Hf(OEt)4 adsorbed on TiN(111), with a full layer of O in the places of the next N, adsorbed without dissociation, 0.68/nm² | rev-vdW-DF2 (remark: an idealized termination; at best metastable, as a reacted form is lower in r2SCAN+rVV10; a bond of the surface opens) | minimum O-Ti distance between adsorbate O and surface Ti 1.90 Å
clean (0001) surface of ruthenium versus AlN(0001) with 3/4 ML of NH2 and 1/4 ML of NH3 bound atop the surface Al atoms, initial uptake of tricarbonyl(2,3-dimethylbutadiene)ruthenium with no inhibitor, precursor gas at 10 Pa | transition-state theory on optB88-vdW//r²SCAN+rVV10 (no better than guessing on published processes) (remark: r2SCAN+rVV10 missed its lab check on sticking probabilities; first steps on ideal surfaces, not a film's selectivity; this approach missed its lab check on selectivity; uptake on AlN may be too low; uptake on Ru(0001) may be too high) | log10 of the uptake rate ratio of Ru(0001) to AlN at 150 °C 16.2 | log10 of the uptake rate ratio of Ru(0001) to AlN at 250 °C 13.8 | log10 of the uptake rate ratio of Ru(0001) to AlN at 350 °C 12.2
MeCHO adsorbed on bare α-MoO3(010), coverage 0.77 per nm², reacted: 1 of its C on 1 O, rearranged, and in the adsorbate 1 C-H bond opened and 1 O-H bond formed | r²SCAN+rVV10 (remark: other products may be lower) | energy change on reactive adsorption of the gas-phase molecule (negative if exothermic) -1.22 eV
amorphous HfO2 with 6.7 OH per nm², carrying the product of O-H* + MoO2Cl2 → O-MoO2Cl* + HCl, reaction MoO2Cl* + H2 → MoHOCl(OH)*, 1.19 nm² cell | optB88-vdW//r²SCAN+rVV10 (remark: not checked against measurements; one patch of a glass that a learned potential made) | energy change of reaction from isolated reactants to adsorbed products 0.39 eV
metal-ferroelectric-metal stack of (001)-oriented P4mm PbTiO3 and Pt(001) electrodes at zero bias, 21 cation planes thick, ending in PbO, fcc Pt strained to fit the film, abrupt single-domain model | RPBE on r²SCAN+rVV10 geometries (remark: the same calculation in HSE06 missed its lab check) | n-type Schottky barrier with polarisation pointing away from the interface 1.09 eV | electron barrier height for polarization directed toward the interface 0.76 eV | hole Schottky barrier height with polarization pointing away from the interface 0.68 eV | Φ_p (P pointing toward the interface) 1.01 eV
indium gallium zinc oxide (P2/m, No. 10), complex of an Al-for-Ga substitution and F in an interstitial position, Ga and Zn ordered in rows, charge +2, spin 3/2, about C1 symmetry, nucleus: Ga with 5 O at 1.89 to 2.10 Å, 4.38 Å from the atom with the most spin | DD-PBE0 on HSE06 geometries (remark: the isotropic part lacks core polarization) | A_iso(⁶⁹Ga) -32.3 MHz | axial hyperfine coupling constant b of ⁶⁹Ga (with A∥ = a + 2b) -0.86 MHz
gaseous RuCp(dmpd), name: (cyclopentadienyl)(2,4-dimethylpentadienyl)ruthenium | r²SCAN-D4//ωB97X-D3(BJ) (remark: not checked against measurements) | vertical ionization energy 6.99 eV | adiabatic ionization potential 6.55 eV
chd adsorbed on Si/Ti-terminated C54-TiSi2(131) (axes a < b < c), chd: 1,3-cyclohexadiene | detailed balance with unit sticking on r²SCAN+rVV10//rev-vdW-DF2 (remark: the same calculation in rev-vdW-DF2 missed its lab check on binding energies) | log10(k_d/s⁻¹) for desorption at 200 °C -2.4 | log10(k_d/s⁻¹) for desorption at 300 °C 1.1 | log10(k_d/s⁻¹) for desorption at 400 °C 3.6
wurtzite GaN with B on 6.25% of the cation sites, stress-free, one quasi-random Ga45B3N48 cell, single domain | LDA (remark: the same calculation in r2SCAN+rVV10 missed its lab check) | piezoelectric strain coefficient d33 2.4 pm/V | piezoelectric strain coefficient d31 -1.3 pm/V | piezoelectric strain coefficient d15 -2.9 pm/V | effective piezoelectric coefficient d33,f of a clamped film along c 1.75 pm/V
hydroxylated α-cristobalite SiO2(101) (single silanols, 4.9 OH/nm²), band of the bend of OH bonded to Si (mixed with the skeletal bend at CH bonded to two C and Hf; Si-O stretch of OH bonded to Si; the lower in wavenumber of 2 such; one mode per cell) at the reacting site after the step O-H* + Hf(MeCp)2Me(OMe) → O-Hf(MeCp)2(OMe)* + CH4, cell area 1.6 nm² | r²SCAN+rVV10 (remark: not checked against measurements; the product may have lower forms) | IR intensity per cell from the dynamic dipole normal to the surface 24 km/mol
aqueous complex formation ([Ba(H2O)9]^2+ + C2H3O2^- = [Ba(C2H3O2)(H2O)7]^+ + 2 H2O), ligand, in any protonation state: acetate | ωB97M-V/SMD//B3LYP-D4 with 12 explicit outer waters (remark: this method missed its lab check; the method's mean absolute error on like measurements is 1.8 log units) | log K for binding at 25 °C -0.2 | standard Gibbs free energy of reaction at 25 °C 1.0 kJ/mol
CH2C(O)CHC(CH)O* fragmentation step giving CH2C(O)CHCO* + CH* on an Rh(111) slab | optB88-vdW//rev-vdW-DF2 (remark: not checked against measurements) | energy change of the surface reaction, each species adsorbed on its own -0.59 eV
a-ZrO2-coated a-Al2O3, Zr atom (bonded to 5 O at 1.97 to 2.29 Å; 2.1 Å from the defect's centre; 0.4 Å into the amorphous ZrO2 from the interface) at an O vacancy (charge 0; 0.3 Å into the amorphous Al2O3 from the interface) in a stack | r²SCAN ΔSCF on HSE06 geometries (remark: atoms' shifts narrowly missed their lab check; one small model of the interface) | E_B(Zr 3d, with defect) − E_B(Zr 3d, same atom without defect) -0.84 eV
beryllium (P63/mmc, No. 194), (10-10) face, topmost Be site, optimized 1×1 slab, 15.7 Å thick, cut between layers with spacing d = 1.31 Å | r²SCAN | outward relaxation relative to the bulk-terminated position -0.15 Å | lateral atomic relaxation from the bulk-truncated position 0.00 Å | minimum Be-Be distance 2.169 Å
Rh3Bi2S2 (C2/m), r2SCAN structure, axes c < b < a | LAK | average Fermi velocity 4.21 ×10⁵ m/s
InAs (F-43m), Frank partial of interstitial type, Burgers vector 1/3⟨111⟩, line along ⟨110⟩, fault plane (111), lowest core structure found, dipole array with cores 22 Å apart | r²SCAN (remark: not checked against measurements; the cell has little or no gap, so it may not be converged) | minimum In-As bond length in the As core 2.55 Å | max. In-As bond length, As core 2.97 Å | shortest As-As bond length at the As core 2.39 Å | d_max(As–As) at the As core 2.46 Å
overlayer of CN on Si-terminated TaSi2(10-12), surface cell area 1.53 nm² | rev-vdW-DF2 (remark: the surface itself rearranges; at best metastable in rev-vdW-DF2) | surface work function at 9.2 adsorbates/nm² 7.64 eV | average Bader charge per adsorbate at a coverage of 9.2 nm⁻² -1.38 e
F dopant at the O site of amorphous In-Ga-O with cation ratio In:Ga = 3:1, site average | HISS (remark: a learned potential made the glass; not checked against measurements; some sites trap no further electrons; some of its traps are shallow in r2SCAN, and may ionise in a larger cell) | trap depth E_c − E_t (+1/-1) -1.05 eV
Si (Fd-3m), interstitial Cl at the Frank partial of interstitial type, Burgers vector 1/3⟨111⟩, line along ⟨110⟩, fault plane (111), core structure: 5/7 ring, with every atom fourfold, one defect per 15.4 Å of line | r²SCAN (remark: not checked against measurements) | bulk defect level (+1/0) above E_v 0.74 eV
heavily Sn-doped 4H-SiC (P6_3mc) with 2.08% substitution on the C sublattice (1.0×10²¹ cm⁻³), charge-neutral periodic doping, hexagonal site bonded to 4 silicon atoms, cell fixed to the undoped r2SCAN lattice, dopant site symmetry 3m, no spin-orbit interaction | r²SCAN (remark: not checked against measurements; another form is close in energy, and other methods may prefer it) | doped-to-undoped conduction band velocity ratio at the filling level for one electron per dopant, corrected for supercell band folding 0.96 | unfolded conduction-band spectral weight at the Fermi level expected for one electron per dopant 93 % | Sn character of the CB (at E_F for 1 e⁻ per dopant) 3.9 % | projected weight of the undoped conduction band on the atom to be replaced, at the level one electron per dopant would reach 0.4 %
gaseous SnH(CF3), name: hydrido(trifluoromethyl)tin | ωB97M-V//ωB97X-D3(BJ) | Sn-centred 5p character of the orbital holding the additional electron in the structurally relaxed anion 96 % | r_rms of the extra electron's orbital in the relaxed anion 2.0 Å
N on O's site in amorphous In-Ga oxide (In:Ga = 1:5), at an O site originally bonded to Ga at 1.87 Å, Ga at 1.89 Å, In at 2.13 Å, Fermi level at the conduction band minimum, against ½N2 and ½O2 | HISS (remark: a learned potential made the glass; not checked against measurements, and a related check on crystals missed; one site in one model) | energy of formation for charge state +1 6.11 eV | energy of formation for charge state -1 3.09 eV
pair of neutral He and Te atoms in vacuum, spin-polarized (unrestricted), lowest state found | scalar-relativistic r²SCAN | N_α − N_β at R = 0.1 Å 0.00 | N_α − N_β at R = 0.125 Å 0.00 | N_α − N_β at R = 0.15 Å 0.00 | N_α − N_β at R = 0.2 Å 0.00 | N_α − N_β at R = 0.25 Å 0.00 | N_α − N_β at R = 0.3 Å 0.00
amorphous In-Zn oxide (In:Zn = 1:1), Zn atom (with a share of the trapped electrons; neighbours O at 1.93, 1.95 and 2.02 Å; nearest metal In at 2.64 Å; 2.88 Å from the defect) at interstitial H (charge -1; as a hydroxyl; nearest metals Zn at 2.4 Å, Zn at 2.6 Å, Zn at 2.7 Å, Zn at 2.7 Å and Zn at 2.9 Å) | r²SCAN ΔSCF (remark: not checked against measurements; a learned potential made the glass; it may ionize in a larger cell; metals trap two of the electrons, and in HSE06 such forms are almost never as stable as charge +1; includes a lasting rearrangement of the glass; without the cell's charged background, about 0.2 eV higher per unit of positive charge) | Zn 2p BE shift vs. mean Zn BE of the defect-free film -0.38 eV
bare TiN(100) versus amorphous SiO2 with 4.1 OH per nm², initial uptake of RuO4 after the inhibitor pyridine (100 Pa; a full layer wherever it stays), precursor gas at 10 Pa | transition-state theory on optB88-vdW//r²SCAN+rVV10 (no better than guessing on published processes) (remark: r2SCAN+rVV10 missed its lab check on sticking probabilities; first steps on ideal surfaces, not a film's selectivity; one patch of a glass that a learned potential made; the limits are for a further step that takes 1 s or no time; the slab has a lower form; this approach missed its lab check on selectivity; uptake on TiN(100) may be too high) | lower-bound estimate of the decadic logarithm of the uptake-rate ratio of TiN(100) to SiO2 at 150 °C 10.1 | lower-bound estimate of the decadic logarithm of the uptake-rate ratio of TiN(100) to SiO2 at 250 °C 9.0 | lower-bound estimate of the decadic logarithm of the uptake-rate ratio of TiN(100) to SiO2 at 350 °C 8.2 | log10(r_TiN(100)/r_SiO2) upper bound (150 °C) 22.2 | log10(r_TiN(100)/r_SiO2) upper bound (250 °C) 21.1 | log10(r_TiN(100)/r_SiO2) upper bound (350 °C) 20.3
Pca2_1 HfO2:(La,Ce) with 12.5% La and 6.25% Ce on the cation sublattice and 3.12% charge-compensating V_O on the O sublattice, unstressed, one Hf26La4Ce2O62 special quasi-random structure, single-domain, long axis labelled 1, positive 3 along the polarization relative to the fluorite parent phase | HSE06 (remark: not checked against measurements; the polar phase is strongly distorted) | piezoelectric strain coefficient d33 -1.3 pm/V | piezoelectric strain coefficient d31 -3.5 pm/V | piezoelectric strain coefficient d32 -1.0 pm/V | piezoelectric strain coefficient d15 0.6 pm/V | piezoelectric strain coefficient d24 5.1 pm/V | effective piezoelectric coefficient d33,f of a clamped film along c -2.53 pm/V
a-Ta2O5 slab with 4.7 surface OH per nm², reaction RuCp2 → Ru(C5H5)* + C5H5* (RuCp2 = bis(cyclopentadienyl)ruthenium), cell footprint 1.27 nm², gas pressure set to 10 Pa | transition-state theory on ωB97M-V//r²SCAN+rVV10 (remark: r2SCAN+rVV10 missed its lab check on sticking probabilities; one patch of a glass that a learned potential made; the product can fall back, so it assumes a further step that takes 1 s; the saddle may be that of another motion; the slab has a lower form; with estimated vibrations) | common logarithm of the net per-site reaction rate in s⁻¹ at 150 °C, competition from other reactions ignored -27.8 | common logarithm of the net per-site reaction rate in s⁻¹ at 250 °C, competition from other reactions ignored -24.7 | common logarithm of the net per-site reaction rate in s⁻¹ at 350 °C, competition from other reactions ignored -22.9 | common logarithm of the net per-site reaction rate in s⁻¹ at 450 °C, competition from other reactions ignored -21.7
aqueous equilibrium [Al(H2O)6]³⁺ + C6H6NO6³⁻ ⇌ [Al(C6H6NO6)(H2O)2] + 4 H2O, ligand, in any protonation state: nitrilotriacetate | r²SCAN-D4/SMD//B3LYP-D4 with 12 explicit outer waters (remark: the same calculation in ωB97M-V/SMD missed its lab check; the method's mean absolute error on like measurements is 1.9 log units) | log K for binding at 25 °C 23.5
rutile polymorph of TiO2, (100) film strained 50% of the way to the lattice of RhO2, space group Pnn2 | DD-PBE0 on r²SCAN+rVV10 geometries (remark: not checked against measurements) | calculated band gap 2.99 eV
amorphous gallium-zinc oxide (1:1 Ga:Zn), Ga atom (neighbours O at 1.82, 1.84, 1.85 and 1.89 Å; nearest metal Ga at 3.10 Å; 4.08 Å from the defect) at interstitial H (charge 0; as H on metal; nearest metals Zn at 1.7 Å, Zn at 1.9 Å, Ga at 3.1 Å, Zn at 3.4 Å and Ga at 3.6 Å) | r²SCAN (remark: a learned potential made the glass; the structure isn't a minimum in HSE06; this method's Ga and In couplings were 30 to 70% too small in two measured radicals; the isotropic part lacks core polarization; this form is never the stable one in HSE06) | Fermi contact term of the ⁶⁹Ga nucleus -14.5 MHz | smallest-magnitude principal value of the ⁶⁹Ga hyperfine tensor -12.9 MHz | ⁶⁹Ga hyperfine principal value (intermediate in magnitude) -14.9 MHz | ⁶⁹Ga hyperfine coupling A_zz (largest-magnitude principal value) -15.7 MHz
2H-WS2 (P63/mmc), Co on W's site, with the pure elements as reservoirs | r²SCAN+rVV10 with HSE06 band edges (remark: not checked against measurements) | midgap formation energy 3.93 eV | q minimizing the formation energy E_f(q) at E_F = E_g/2 above the VBM -1 e
Zn-Hf co-doped wurtzite GaN with 8.33% Zn and 8.33% Hf on the cation sites, (0001) film, biaxial strain ε = -2%, one quasi-random cation arrangement in a Ga40Zn4Hf4N48 cell | LDA (remark: not checked against measurements) | static k value perpendicular to the c-axis at fixed strain 9.94 | clamped static relative permittivity along the c axis 11.81